Computed values

When Mg replacing Si in 4H-carborundum (4H polytype, charge +1, C3v symmetry, local vibrational mode: the 2nd highest of 3, mostly of atoms other than the defect's Mg, degenerate, in a phonon gap) is calculated with RPBE at r2SCAN's lattice (remark: its lab check passed, but had no case like this), the harmonic vibrational frequency is 644 1/cm.
When the band of the C-C stretch of CH bonded to two C and Hf (mixed with the bend of CH bonded to two C and Hf; the higher in wavenumber of 2 such; 4 modes per cell) at the reacting site after the step O-Hf(C5H5)2Cl* + H2O → O-Hf(C5H5)2(OH)* + HCl (earlier: HfCp2Cl2 binds at O-H and loses Cl as HCl) on SiO2(101) (α-cristobalite, 4.9 single silanols/nm²) (1.6 nm² cell) is calculated with rev-vdW-DF2 (remark: such values missed their lab check in r2SCAN+rVV10; the product may have lower forms), the intensity-weighted band center in the harmonic approximation is 1364 1/cm.
We ran r2SCAN+rVV10 on a gain peak (mostly the C-H stretch of CH bonded to two C and Ru) in the infrared difference spectrum (after less before, reacting groups only, field normal to the surface, 20 cm-1 line width) of the step N-H* + RuCp2 → N-Ru(C5H5)* + CpH on β-Si3N4(0001) surface terminated with 6.0 NH2 and 6.0 NH per nm² (1.5 nm² cell) (remark: such values missed their lab check in r2SCAN+rVV10; the product may have lower forms) and found that its harmonic frequency is 3211 1/cm.
We ran DFT-PBEsol on the band of the umbrella of CH3 bonded to C (mixed with the antisymmetric deformation of CH3 bonded to C; the lower in wavenumber of 2 such; 2 modes per cell) at the reacting site after the step ZnEt2 → ZnEt* + Et* on bare Mo(110) (1.1 nm² cell) (remark: such values missed their lab check in r2SCAN+rVV10; the product may have lower forms) and found that its intensity-weighted band center in the harmonic approximation is 1339 1/cm.
We ran rev-vdW-DF2 on the band of the rock of CH3 bonded to Al (the lower in wavenumber of 2 such; 2 modes per cell) at the reacting site after the step Si-H* + AlMe3 → Si-AlMe2* + CH4 on Si(100)-(2×1), with one H on each dimer atom (1.2 nm² cell) (remark: the product may have lower forms) and found that its intensity-weighted band center in the harmonic approximation is 637 1/cm.
When the band of the bend of OH bonded to two Al (mixed with the bend of CH bonded to two C and Ru; the highest in wavenumber of 3 such; one mode per cell) at the reacting site after the step Ru(chd)(CO)3 → Ru(chd)(CO)2* + CO (chd = 1,3-cyclohexadiene) on α-Al2O3(0001) (hydroxylated, bridging OH: 15.3 nm⁻²) (1.4 nm² cell) is calculated with rev-vdW-DF2 (remark: such values missed their lab check in r2SCAN+rVV10; the product may have lower forms), the harmonic frequency is 919 1/cm.
We ran HSE06 at r2SCAN's lattice on a defect pair of B replacing Ga and a Ga vacancy in gallium mononitride (GaN) (charge 0, C1 symmetry, local vibrational mode: the 3rd highest of 6, in a phonon gap) (remark: its lab check passed, but had no case like this; the ground state's spin is unsure) and found that its harmonic vibrational frequency is 490 1/cm.
When a defect pair of C replacing O and Mg replacing Hf in hafnium(IV) oxide (HfO2) (space group Pca21) (charge +2, at a 3-fold site of O, C1 symmetry, local vibrational mode: the highest of 3, mainly a stretch of O-C) is calculated with DFT-r2SCAN (remark: its lab check passed, but had no case like this), the harmonic vibrational frequency is 1312 1/cm, the harmonic LVM frequency (defect carbon as ¹³C instead of ¹²C) is 1281 1/cm and the ω_harm (¹⁶O→¹⁸O, one O at 1.30 Å from defect C) is 1289 1/cm.
When the band of the bend of CH bonded to two C and Ru (mixed with the C-C stretch of CH bonded to two C and Ru; the 3rd highest in wavenumber of 7 such; one mode per cell) at the reacting site after the step C5H5* → C5H4* + H* (earlier: Cp is adsorbed alone) on bare Ru(0001) (1.0 nm² cell) is calculated with rev-vdW-DF2 (remark: such values missed their lab check in r2SCAN+rVV10; the product may have lower forms), the harmonic frequency is 1030 1/cm.
When the band of the Ga-O stretch of OH bonded to Ga and Hf (mixed with the Hf-O stretch of OH bonded to Ga and Hf; one mode per cell) at the reacting site after the step O-HfCl3* + H2O → O-HfCl2(OH)* + HCl (earlier: HfCl4 binds at O-H and loses Cl as HCl) on a-InGaZnO4 with 6.9 surface OH sites per nm² (1.2 nm² cell) is calculated with rev-vdW-DF2 (remark: such values missed their lab check in r2SCAN+rVV10; one small patch, and a learned potential made the glass; other bonds also changed, which the equation doesn't show; the product may have lower forms; less sure, as it couples to atoms that were held), the harmonic frequency is 439 1/cm.